DFT results

compound, system, theory, remark, result
β-Si3N4(0001) with NH2 and NH coverages of 6.0 and 6.0 nm⁻², "band of the C-C stretch of CH bonded to two C and Hf (mixed with the skeletal bend at Hf bonded to five C and three N; the lower in wavenumber of 2 such; one mode per cell) at the reacting site after the step N-H* + HfCp(NMe2)3 → N-Hf(C5H5)(NMe2)2* + HNMe2, 1.5 nm² cell", GGA-PBEsol, the product may have lower forms, mean length of the bonds involved in the stretch 1.417 angstrom
(10-10) surface of AlN with one NH2 group bonded to each outermost aluminum and one hydrogen atom to each outermost nitrogen, "band of the antisymmetric N-H stretch of weakly hydrogen-bonded NH2 bonded to Al and Mo (one mode per cell) at the reacting site after the step N-H* + MoO2Cl2 → N-MoO2Cl* + HCl, 0.9 nm² cell", GGA-PBEsol, the product may have lower forms, mean length of the bonds involved in the stretch 1.031 angstrom
"NH2/H-terminated Si(100)-(2×1) (one of each per dimer, all NH2 on the same side of the dimer row)", "band of the symmetric N-H stretch of NH2 bonded to Si (the higher in wavenumber of 2 such; one mode per cell) at the reacting site after the step N-H* + MoO2Cl2 → N-MoO2Cl* + HCl, 1.2 nm² cell", r2SCAN+rVV10, the product may have lower forms, mean length of the bonds involved in the stretch 1.012 angstrom; bond-parallel Cartesian force constant k_∥ between the two bonded atoms 41.8 eV/Å²
amorphous SiO2 surface carrying 4.1 × 10¹⁴ OH/cm², "band of the antisymmetric Si-O stretch of O bonded to two Si (mixed with the antisymmetric N-C stretch of CH3 bonded to N; rock of CH3 bonded to N; one mode per cell) at the reacting site after the step O-H* + SiMe2(NMe2)2 → O-SiMe(NMe2)2* + CH4, 1.5 nm² cell", r2SCAN+rVV10, "one small patch, and a learned potential made the glass; the product may have lower forms", mean length of the bonds involved in the stretch 1.614 angstrom; bond-parallel Cartesian force constant k_∥ between the two bonded atoms 26.2 eV/Å²; proportion of the band due to the named motion 28 %
(111) face of germanium with one hydrogen atom chemisorbed on each outermost atom, "band of the Ge-H stretch of GeH bonded to three Ge (one mode per cell) at the reacting site before the step Ge-H* + HfCl4 → Ge-HfCl3* + HCl, 1.2 nm² cell", GGA-PBEsol, -, mean length of the bonds involved in the stretch 1.553 angstrom
"hydroxylated α-Al2O3(0001), with 15.3 bridging OH per nm²", "band of the O-H stretch of hydrogen-bonded OH bonded to two Al (one mode per cell) at the reacting site after the step O-H* + MoOCl4 → O-MoOCl3* + HCl, 1.4 nm² cell", rev-vdW-DF2, the product may have lower forms, mean length of the bonds involved in the stretch 0.974 angstrom
bare Ru(0001), "band of the Ru-N stretch of NH bonded to C and Ru (one mode per cell) at the reacting site after the step aniline → NHPh* + H* (aniline dissociates at a bond to H), 1.0 nm² cell", GGA-PBEsol, the product may have lower forms, mean length of the bonds involved in the stretch 2.090 angstrom
amorphous HfO2 surface carrying 6.7 × 10¹⁴ OH/cm², "band of the antisymmetric Hf-O stretch of OH bonded to two Hf (one mode per cell), 1.2 nm² cell", GGA-PBEsol, "one small patch, and a learned potential made the glass", mean length of the bonds involved in the stretch 2.066 angstrom